Simulation summary

1. intermetallic Pd₁₂In₃Sn in P4/mmm: SG4 density of states N(E) averaged over approximately EF ± 0.4 eV 0.721 states/eV per atom
2. intermetallic Mg₃Rh₂PdIn₃ in P6̄2m, Pd(In)⁰ defect, 27-atom simulation cell: SCAN+rVV10 density of states N(E) averaged over approximately EF ± 0.4 eV 0.446 states/eV per atom
3. CoPdP (cobalt palladium phosphide) in P4/nmm: HSE06 hybrid DFT density of states N(E) averaged over approximately EF ± 0.4 eV 0.190 states/eV per atom
4. TaNbW2C3 in R3m, neutral W vacancy (3-fold site), 28-atom cell: DFT (PBEsol) density of states N(E) averaged over approximately EF ± 0.4 eV 0.410 states/eV per atom
5. intermetallic V₆RhPd in Pm3̄, Cᵢ⁰ defect, 32-atom simulation cell: HISS density of states N(E) averaged over approximately EF ± 0.4 eV 0.640 states/eV per atom
6. Zr₆AlAs₂ (zirconium aluminum arsenide) in P6̄2m: MS-B86bl density of states N(E) averaged over approximately EF ± 0.4 eV 0.520 states/eV per atom
7. Mo₈P₅ (molybdenum phosphide) in Pm: r2SCAN meta-GGA density of states N(E) averaged over approximately EF ± 0.4 eV 0.527 states/eV per atom
8. CoIr₃Mn₄Rh₄Si₄ in P4̄3m: r2SCAN+rVV10 density of states N(E) averaged over approximately EF ± 0.4 eV 0.237 states/eV per atom, spin polarization near the Fermi level 83.01 %, maximum spin magnetic moment on a single atom 3.784 μB
9. Sc₃P₂ (scandium phosphide) in Pnma, Sb(P) defect (7-fold site), substituted fraction x = 1/16: HSE06 hybrid DFT density of states N(E) averaged over approximately EF ± 0.4 eV 0.482 states/eV per atom
10. Sc5Co2As in Fmmm: DFT (PBEsol) density of states N(E) averaged over approximately EF ± 0.4 eV 1.021 states/eV per atom
11. W2Ru2CoPdSi6 in Fmm2: OFR2 density of states N(E) averaged over approximately EF ± 0.4 eV 0.359 states/eV per atom
12. gamma-trititanium pentaoxide, B(O) defect (site 1 of 3), substituted fraction x = 1/20: r2SCAN+rVV10 density of states N(E) averaged over approximately EF ± 0.4 eV 0.503 states/eV per atom
13. TiTaC₂ (titanium tantalum carbide) in P4mm, Pb(Ta) defect (site 1 of 3), substituted fraction x = 1/12: r2SCAN meta-GGA density of states N(E) averaged over approximately EF ± 0.4 eV 0.279 states/eV per atom
14. GeHf₂Sb in R3m, Nᵢ⁰ defect, 28-atom simulation cell: DFT (PBEsol) density of states N(E) averaged over approximately EF ± 0.4 eV 0.453 states/eV per atom
15. intermetallic Pt₃Pd₄Au in C2/m, v(Pt)⁰ defect (next to 8 Pd and 4 Pt), 32-atom simulation cell: DFT (PBEsol) density of states N(E) averaged over approximately EF ± 0.4 eV 1.467 states/eV per atom
16. intermetallic Sc₃NiAu₂ in P3̄m1: HSEsol density of states N(E) averaged over approximately EF ± 0.4 eV 0.534 states/eV per atom